Ta3Mn2Ru (space group P4/mmm) was studied in DFT-r2SCAN, where its colour CIELAB (L*) equals 80, its colour CIELAB (a*) equals -1, its colour CIELAB (b*) equals -1 and its colour CIELAB (C*) equals 1. YSc4Se5 (space group Immm, orthorhombic) was studied in DFT-r2SCAN, where its colour CIELAB (L*) equals 71, its colour CIELAB (a*) equals 8, its colour CIELAB (b*) equals 54 and its colour CIELAB (C*) equals 55.